Computed values

Sn2AsS (space group R-3m), compare: mixture by RPBE → V0 (RPBE) 25.25 Å^3/atom, ΔEf (RPBE) -0.112 eV per atom
HRbSe (space group P6₃mc, hexagonal) by r²SCAN → volume 31.2 Å^3/atom
ZnMoO₄·H₂O (space group P1̄, triclinic) by r²SCAN → volume 11.7 Å^3/atom
HTc₂ (space group P3̄1m, trigonal) by LDA → heat of formation -0.17 eV per atom
F₆KSb (space group Ia3̄, cubic) by r2SCAN+rVV10 → volume 15.7 Å^3/atom
CdO₃Zr (space group R3c, rhombohedral) by r2SCAN+rVV10 → heat of formation -2.76 eV per atom
SrNi2Ge2 (space group I4/mmm) by r²SCAN → volume 17.8 Å^3/atom
NaLi3I4 (space group Pmn21) by r2SCAN+rVV10, for one domain at 0 K → unsigned longitudinal piezoelectric modulus d in the c direction 30.7 pC/N
HgGaAlTe4 (space group I-4) by r2SCAN+rVV10 → calculated smallest direct band-gap energy Eg,dir 1.52 eV
ScNiGe (space group Pnma) by r2SCAN+rVV10 → heat of formation -0.87 eV per atom
Ir₆OsSc (space group Fm3̄m, cubic) by PBEsol → net magnetic moment μ 0.00 Bohr magnetons per atom
Na₂Sb₂Th (space group P3̄m1, trigonal) by HSE06 → calculated VBM–CBM gap 1.25 eV
BiBr₂O₂Sc (space group Pmma, orthorhombic) by r2SCAN+rVV10 → DOS effective mass of electrons mde 0.83 m₀, electron effective mass in the lightest direction 0.60 m₀, electron effective mass in the heaviest direction 1.42 m₀, energy separation to the next conduction band at the CBM 0.07 eV, hole density-of-states effective mass 3.54 m₀, lowest hole effective mass in any crystal direction 0.66 m₀
IInSe (space group Pnnm, orthorhombic) by HSE06+D3 → calculated smallest direct band-gap energy Eg,dir 1.63 eV, density 5.39 g/cm^3, energy relative to the most stable decomposition products 24 meV/atom [measured: IInSe (tetragonal, I41/a): density 4.69 g/cm³ (experimental density, not X-ray)]
AsF₄Rb (space group C2/c, monoclinic) by r²SCAN → heat of formation -2.55 eV per atom
Ra2SrI6 (space group P-3m1) by r2SCAN+rVV10 → lowest optic-mode frequency ω_opt,min 28 cm-1, maximum phonon frequency ω_max 132 cm-1
AsCTa₂ (space group P6₃/mmc, hexagonal) by PBEsol → line resistivity at 8 nm linewidth and 300 K (square cross-section) 25.1 μΩ-cm
BH₃Li (space group C2/m, monoclinic) by r²SCAN → density 0.95 g/cm^3, energy relative to the most stable decomposition products 10 meV/atom, cohesive energy per atom 3.33 eV per atom
TbCuS2 (space group P21/c) by r²SCAN → heat of formation -1.62 eV per atom
PrScO3 (space group Pnma) by r²SCAN → optical permittivity ε_opt 4.56, lowest optical phonon frequency at Γ 93 cm-1, maximum zone-center phonon frequency with LO-TO splitting 670 cm-1, average polar-mode frequency ⟨ω⟩ 208 cm-1
double perovskite Ba₂O₆SbY by an independent-particle absorption spectrum (r2SCAN, shifted to HSE06's gap) → photon energy at which the absorption coefficient reaches 1 μm⁻¹ 6.29 eV, ion-clamped dielectric constant within the independent-particle approximation (IPA) 3.72, Abbe number 46.4, polarization anisotropy of the absorption onset 0.00 eV, calculated optical absorption edge minus bandgap 0.56 eV
brizziite (NaO₃Sb) by HSE06 → calculated VBM–CBM gap 4.75 eV [measured: band gap 3.6 eV (ilmenite)]
Ga₂LaPd (space group Cmcm, orthorhombic) by r²SCAN → net magnetic moment μ 0.00 Bohr magnetons per atom
RbK(IO3)2 (space group R3) by r²SCAN → highest Γ-point phonon frequency without LO–TO splitting 795 cm-1, differential Raman cross-section per unit volume of the most intense peak between 700 and 1400 cm⁻¹ 1065.6 10⁻⁹ per cm and steradian, combined scattering efficiency of all Raman peaks from 700 to 1400 cm⁻¹ (longitudinal optical phonons omitted) 2212.2 10⁻⁹ per cm and steradian, peak area of the strongest Raman mode in the 700–1400 cm⁻¹ region normalized to the area of the entire spectrum 38 %
NaClO2 (space group C2/c) by r²SCAN → heat of formation -0.72 eV per atom [measured: formation enthalpy -307.02 kJ/mol (298 K)]
Al₂GeNa (space group Cmcm, orthorhombic) by r2SCAN, from the Fermi surface → average plasma frequency 3.85 eV
CPbSc₂ MAX phase by r²SCAN → heat of formation -0.75 eV per atom
In₂Se₃ (space group Cc, monoclinic) by r2SCAN+rVV10 → electron effective mass m* 0.16 m₀ [measured: In2Se3 (phase not stated): electron mass 0.24 m_e]
KMgP (space group P4/nmm, tetragonal) by r2SCAN+rVV10 → density 2.13 g/cm^3, energy relative to the most stable decomposition products -173 meV/atom, cohesive energy per atom 2.92 eV per atom
Be₄Cu₃Pt (space group Im3̄m, cubic) by r²SCAN → volume 10.1 Å^3/atom
WNiB2 (space group Pnma), (210) surface, no spin by r²SCAN → γ_surf 2.48 J m⁻²
Bi₂KS₄Tl (space group P2/m, monoclinic) by r2SCAN+rVV10, averaged at 300 K → average hole effective mass 0.25 m₀